DFT results

At the PBEsol on HSE06 geometries level, Fe at the Si position in 4H-SiC (4H polytype, charge +1, spin 3/2, on the hexagonal site of Si, about C3v symmetry, nucleus: C with 4 Si at 1.88 to 1.90 Å, 4.77 Å from the atom with the most spin, mean of 3 alike) (remark: the ground state is unsure; not a gapped ground state in this method) shows an A_iso(¹³C) of 2.91 MHz, an axial component b of the carbon-13 hyperfine tensor (A∥ = a + 2b) of -0.24 MHz and a N↑ − N↓ in the atom's Voronoi cell of 0.007 electrons.
At the CCSD(T)//PBE0-D3(BJ) level, the gas-phase reaction P(OiPr)3 → P(OH)(OiPr)2 + propene (remark: not checked against measurements) shows an enthalpy of activation at 298 K (one step) of 244.1 kJ mol⁻¹.
According to LAK on r2SCAN geometries, an O atom (bonded to 1 In, 2 Ga and 1 Zn at 1.88 to 2.29 Å) in amorphous InGaZnO4 (defect-free, quenched sample 7) (remark: such values missed their lab check; a learned potential made the glass) has a C_Q(¹⁷O) of -2.91 MHz.
At the r2SCAN meta-GGA level, the (111) generalized stacking fault at the midpoint of the 1/6[11-2] shear in an fcc Ag0.75Cu0.25 random solid solution (without segregation) (remark: rough) shows an increase in separation across the fault, along the fault normal of 0.07 angstrom.